With r²SCAN+rVV10 + SOC, we obtain for Sb_Se in free-standing monolayer 1T-ZrSe2 (remark: such values missed their lab check) an acceptor ionization energy (0/1−) of 0.34 eV, a (0/1−) CTL below the CBM of 0.34 eV and an absolute (0/-1) transition level (vacuum level = 0) of -5.49 eV.

Calculations on Cr incorporated on the Ga sublattice in GaAlSb2 in P-4m2 (atomically ordered alloy) with HSE06 (remark: spin-orbit coupling matters here, and is left out; less sure for a partly filled d or f shell; this method missed its lab check) yield an acceptor ionization energy (0/1−) of 0.36 eV and a (0/1−) CTL below the CBM of 0.73 eV.

Calculations on Sc incorporated on the Nb sublattice in rhombohedral lithium metaniobate in R3c with r²SCAN with HSE06 band edges (remark: less sure for a partly filled d or f shell; the host's gap is unsure) yield a (2+/1+) CTL above the VBM of 1.05 eV and a (2+/1+) CTL below the CBM of 3.98 eV.

With rev-vdW-DF2, we obtain for CH group replacing one S atom in a suspended 1T-PtS2 monolayer (remark: such values missed their lab check) a (1+/0) CTL above the VBM of -0.10 eV, a donor ionization energy (1+/0) of 1.86 eV, an absolute (+1/0) transition level (vacuum level = 0) of -6.66 eV, an acceptor ionization energy (0/1−) of 0.81 eV, a (0/1−) CTL below the CBM of 0.95 eV and an absolute (0/-1) transition level (vacuum level = 0) of -5.75 eV.

Calculations on Ni incorporated on the Ga sublattice in gallium(III) antimonide (M_tot = 2 μ_B at q = -1, M_tot = 1 μ_B at q = -2) with r2SCAN (remark: one charge would lose its carrier to a band; this method missed its lab check) yield a (1−/2−) CTL above the VBM of 0.55 eV and a (1−/2−) CTL below the CBM of -0.13 eV.

Calculations on Au on Ti's site in rhombohedral BaTiO3 in R3m with G₀W₀@r²SCAN + r²SCAN relaxation energies (remark: spin-orbit coupling matters here, and is left out; less sure for a partly filled d or f shell; a charge may not be stable; the host's gap is unsure; not converged with the cell's size; not checked against measurements) yield a (1+/0) CTL above the VBM of 1.65 eV.

Calculations on a F–F defect pair (F_{O}–F_{O}) in wurtzite beryllium monoxide in P63mc (lowest-energy structure taken separately for each charge) with r2SCAN (remark: not checked against measurements) yield a (0/2−) CTL above the VBM of 7.44 eV, a rate of change with pressure of ET − EV for the (0/-2) level of 29 meV/GPa and a pressure coefficient of the (0/-2) transition level relative to the conduction band, as depth below the CBM of 20 meV/GPa.

With r²SCAN with HSE06 band edges, we obtain for a Cr interstitial in ζ-niobia (remark: a lower state may be missing; less sure for a partly filled d or f shell; an unsure finite-size correction; the host's gap is unsure) a (6+/5+) CTL above the VBM of 0.94 eV, a (6+/5+) CTL below the CBM of 3.12 eV, a (5+/4+) CTL above the VBM of 1.41 eV, a (5+/4+) CTL below the CBM of 2.65 eV, a (4+/3+) CTL above the VBM of 1.75 eV and a (4+/3+) CTL below the CBM of 2.31 eV.